optB88-vdW run on MgGa2 (space group P63/mmc), (0001) surface, 3.4 Å film finished: work function Φ = 4.1 eV
PBEsol run on FeMnNi2(11-20) surface (space group R3m, rhombohedral), 3.7 Å film finished: work function Φ = 4.2 eV
PBEsol run on Al3MoTi2, film, in (100) orientation,, about 8 Å thick (on the ordered crystal's own axes) finished: work function Φ = 4.2 eV
WC run on Br5ClLa4(010) surface (space group C2/m, monoclinic), 8.0 Å film finished: work function Φ = 2.3 eV
PBEsol run on Al5Mn(10-10) surface (space group P-62m, hexagonal), 4.0 Å film (remark: doubtful) finished: work function Φ = 4.3 eV
PBEsol run on zinc(II) bromide, point defect V_Br (q = 0) in a sheet, 36-atom cell (remark: doubtful) finished: work function Φ = 3.5 eV
PBEsol run on Al3Ni2Pd(101) surface (space group P4/mmm, tetragonal), 11.1 Å film finished: work function Φ = 4.5 eV
r2SCAN+SOC run on Mo2Ta3W4(0001) surface (space group P-3m1, trigonal), 16.5 Å film finished: work function Φ = 3.7 eV
PBEsol run on B2CoFe2(101) surface (space group P4/mbm, tetragonal), 5.0 Å film finished: work function Φ = 4.6 eV
r²SCAN run on La2PTe(11-20) surface (space group R3m, rhombohedral), 4.2 Å film finished: work function Φ = 3.1 eV
PBEsol run on Ni4Pd4Pt(100) surface (space group I4/mmm, tetragonal), 8.0 Å film finished: work function Φ = 4.7 eV
HSE06 run on FePdNi (space group I4mm), (100) surface, 5.2 Å film finished: work function Φ = 4.3 eV
r²SCAN run on Ta2VW3(110) surface (space group P4/mmm, tetragonal), 6.7 Å film finished: work function Φ = 4.9 eV
PBEsol run on AlCr(001) surface (space group P4/nmm, tetragonal), 11.6 Å film finished: work function Φ = 3.4 eV
PBEsol run on CuLaNiSi2(100) surface (space group I-4m2, tetragonal), 4.1 Å film finished: work function Φ = 3.8 eV
r²SCAN run on SrMgAuAg (space group R3m), (11-20) surface, 14.0 Å film finished: work function Φ = 3.4 eV
HSE06 run on Ba2Rh (space group P-3m1), (11-20) surface, 4.4 Å film finished: work function Φ = 2.0 eV
vdW-DF-C09 run on AlRu2Ta3(110) surface (space group P4/mmm, tetragonal), 6.3 Å film finished: work function Φ = 4.3 eV
r2SCAN+rVV10 run on nickel monosilicide(100) surface (space group Pmmn, orthorhombic), 8.8 Å film finished: work function Φ = 4.9 eV; vs measured: NiSi (Pnma): work function = 4.82 eV
HISS+SOC run on Te2V3 (space group I4/mmm, tetragonal), nanosheet, 3 layers finished: work function Φ = 4.0 eV
rMGGAC run on AsP (space group P2/m), sheet, 3 layers finished: work function Φ = 4.3 eV
rev-vdW-DF2 run on Pt4S3Se5, point defect Sb_Pt (site 3 of 4) in a sheet, 1 in 12 (remark: doubtful) finished: work function Φ = 4.5 eV
r2SCAN+rVV10 run on L12 Mn3Sb(111) surface (space group Pm-3m, cubic), 6.5 Å film finished: work function Φ = 4.0 eV
v2-sregTM run on YPd2Si2, (100) film, about 8 Å thick, with Ni for the outermost Pd finished: work function Φ = 4.2 eV
r²SCAN run on Cu2Sn3 (space group R-3c), (0001) surface, 7.9 Å film finished: work function Φ = 4.0 eV
r²SCAN run on Ba2Bi2SY2(100) surface (space group I4/mmm, tetragonal), 12.9 Å film finished: work function Φ = 2.6 eV
LDA run on Mg2YAu (space group Cmcm), (001) surface, 12.0 Å film finished: work function Φ = 3.4 eV
r²SCAN run on Ag4AuIn(11-20) surface (space group P3m1, trigonal), 4.4 Å film (remark: doubtful) finished: work function Φ = 4.6 eV
r²SCAN run on AuTiZr2(110) surface (space group P4/mmm, tetragonal), 4.4 Å film finished: work function Φ = 3.9 eV
r²SCAN run on Pt2Sn3(10-11) surface (space group R-3c, rhombohedral), 11.1 Å film finished: work function Φ = 4.4 eV
r²SCAN run on Cu2GaPt5(100) surface (space group Pbam, orthorhombic), 13.4 Å film finished: work function Φ = 4.9 eV
HSE06 run on HfRuSi(010) surface (space group Pnma, orthorhombic), 8.1 Å film finished: work function Φ = 4.5 eV